Within LAK on r2SCAN geometries, a Ga atom (bonded to 4 O at 1.81 to 1.88 Å) (the 3rd highest in coupling of 4 such) in a-InGaZnO₄ (low density, 5.24 g/cc) (no defects, quench #3) (remark: such values missed their lab check; a learned potential made the glass) is found to have a quadrupole coupling C_Q of ⁷¹Ga of -11.8 MHz.